[r2SCAN+rVV10] α-AlF3(11-20) surface, top Al atom (originally bonded to 5 F) carrying 3 acac (the surface has 3 F fewer), cell area 1.39 nm² (remark: a state may be metastable): Bader charge of the Al atom = 2.65 e, total Bader charge of the ligands = -2.53 e, outward displacement of the Al atom = 0.29 Å, length of the Al atom's shortest bond to the surface = 1.83 Å, number of the Al atom's remaining bonds to the surface = 3
[HSE06 on r2SCAN geometries] a-InGaZnO (In:Ga:Zn = 2:1:2), O atom (neighbours Ga at 1.87 Å (which has 4 O), Ga at 1.89 Å (4 O), Zn at 1.94 Å (4 O); 2.47 Å from the defect) at an O vacancy (charge +1; the missing O was bonded to 1 In, 1 Ga and 1 Zn; nearest metals Ga at 1.7 Å, Zn at 1.9 Å, In at 2.1 Å, Zn at 3.3 Å and In at 3.4 Å) (remark: not checked against measurements; a learned potential made the glass; this form is never the stable one in HSE06): isotropic ¹⁷O hyperfine coupling = -66.4 MHz, principal ¹⁷O hyperfine value (smallest in size) = -57.7 MHz, principal ¹⁷O hyperfine value (middle in size) = -57.9 MHz, principal ¹⁷O hyperfine value (largest in size) = -83.8 MHz